First-principles data

- matlockite-type CaHBr: r2SCAN+rVV10 maximum zone-center phonon frequency without the nonanalytic correction 1042 1/cm, position of the strongest Raman peak 101 1/cm, dS/dΩ of the strongest Raman line with ω > 50 cm⁻¹ 159.7 10⁻⁹ per cm and steradian, Raman efficiency summed over all non-longitudinal modes above 50 cm⁻¹ 221.4 10⁻⁹ per cm and steradian, integrated intensity of the strongest Raman peak relative to the total above 50 cm⁻¹ (LO modes excluded) 72 %
- rhombohedral Bi2Te3 (space group R-3m, rhombohedral): PBE+D3 mass density 7.89 g/cm³ [measured: density = 7.74 g/cm³ (hexagonal, 298 K)]
- orthorhombic Th2ZnSi3 (space group Imm2, orthorhombic): r²SCAN net magnetic moment μ 0.00 μB/atom
- orthorhombic YPTe (space group Pnma, orthorhombic), gap: HSE06, wavelength: 1550, thickness: 500: r²SCAN calculated Kane energy parameter of the lowest vertical band-to-band transition 0.03 eV
- calcite-type InBO3: r2SCAN, averaged at 300 K average hole effective mass 1.82 m_e
- rutile TiO2: HSE06 calculated energy gap 3.39 eV [measured: band gap = 3.0 eV (rutile, direct)]
- monoclinic CsAlP2O7 (space group P21/c, monoclinic): r2SCAN, of the electrons alone, at long wavelengths linear birefringence 0.021, n 1.618
- tetragonal CaLaPb (space group I4/mmm, tetragonal): PBEsol volume 32.8 Å^3/atom
- monoclinic Lu2OSI2 (space group P21/m, monoclinic): r2SCAN, of the electrons alone linear birefringence 0.211, n 2.077
- CaIn2Te (space group I4/mmm), wavelength: 633, thickness: 10: PBEsol, from the optical spectrum free-carrier plasma frequency ωp 5.41 eV
- CuAu-ordered Ga0.5Al0.5As (space group P-4m2, tetragonal): optB86b-vdW calculated energy gap 0.96 eV
- orthorhombic TaO(AsO4) (space group P212121, orthorhombic): r2SCAN, of the electrons alone, at long wavelengths n 1.898, linear birefringence 0.084
- MgRh6B4 (space group P-6m2): r²SCAN net magnetic moment μ 0.00 μB/atom
- tetragonal NaHf2N3 (space group I4/mmm, tetragonal): r2SCAN, averaged at 300 K average hole effective mass 0.656 m_e
- tetragonal Zr2Ag2Tl (space group I4/mmm, tetragonal): r²SCAN width of the energy window where the principal components of Re ε differ in sign 0.00 eV, CIELAB chroma 4, L* 76, CIELAB a* -4, CIE 1976 colour parameter b* 0.00, lowest principal plasma energy 4.25 eV
- tetragonal BaHI (space group P4/nmm, tetragonal): r2SCAN+rVV10 maximum zone-center phonon frequency without the nonanalytic correction 823 1/cm, frequency ω of the phonon with the highest infrared intensity 695 1/cm, relative contribution of the strongest band to the total infrared intensity 69 %, integrated intensity of the strongest infrared band 2731 km/mol per formula unit, summed intensity of all IR-active modes per unit volume 46.43 km/mol per Å³
- cubic YRh2Pb (space group Fm-3m, cubic): r²SCAN mass density 11.10 g/cm³, energy relative to competing phases 16 meV per atom, cohesive energy Ec 5.06 eV/atom, N(EF) 0.46 per eV per atom
- orthorhombic NiSiSe (space group Pca21, orthorhombic): r2SCAN+rVV10 min. optical phonon freq. 131 1/cm, max. Gamma-point phonon frequency (incl. LO/TO splitting) 417 1/cm
- monoclinic Y2C3O9 (space group Cm, monoclinic): a learned potential, on a structure that the potential relaxed and DFT didn't MLIP-relaxed volume (no DFT relaxation) 11.50 Å^3/atom, E_f (MLIP energy and geometry, not DFT-relaxed) -2.484 eV/atom, MLIP energy above competing phases (MLIP-relaxed structure, no DFT relaxation) 44 meV per atom
- cubic NbPtAl2 (space group Fm-3m, cubic): PBE ΔHf -0.44 eV/atom
- ZnAl2S4 (space group Fd-3m): r²SCAN (remark: without LO-TO splitting) highest optical phonon frequency at Γ 442 1/cm
- hexagonal Hf2Se (space group P63/mmc, hexagonal): PBEsol temperature coefficient of the phonon-limited resistivity at 300 K 0.35 % per K
- TcRh3 (space group P-3m1): PBEsol electron-phonon resistivity at 300 K 10.1 μΩ-cm
- MgAl2GeSb4 (space group I-4): r2SCAN+rVV10 volume 30.1 Å^3/atom
- alpha-SnSe (space group Pnma): r2SCAN, averaged at 300 K average hole effective mass 0.29 m_e [measured: hole mass = 0.15 m_e (orthorhombic, density-of-states)]
- tetragonal BaAl2Ge2 (space group I4/mmm, tetragonal): r²SCAN ΔHf -0.48 eV/atom
- tetragonal Ba2RhO4 (space group I4/mmm, tetragonal), wavelength: 633, thickness: 200: PBEsol, for the best-conducting or the mean polarisation Epl of the lowest plasmon mode (best-conducting or average polarization) 1.24 eV
- orthorhombic ordered Ge0.875Si0.125AsSe (space group Fdd2, orthorhombic): r2SCAN, of the electrons alone, at long wavelengths n 2.932, linear birefringence 0.411
- rhombohedral ScGeS3 (space group R-3, rhombohedral): r2SCAN+rVV10 volume 21.7 Å^3/atom
- rhombohedral TlCaI3 (space group R-3, rhombohedral): r2SCAN+rVV10 ΔHf -1.36 eV/atom
- LiBa2Sb3 (space group I4mm): r2SCAN+rVV10 lowest principal plasma energy 0.43 eV, flat-surface solar absorptance 47 %, plasmonic quality factor −ε1/ε2 at 1064 nm 2.93, optical reflectance for 1064 nm light 69 %, daylight transmittance at a film thickness of 10 nm 71 %, reflectance difference between polarizations at 1064 nm 65 points
- demicheleite-(Br) (BiSBr) (space group Pnma, orthorhombic): vdW-DF-cx net magnetic moment μ 0.00 μB/atom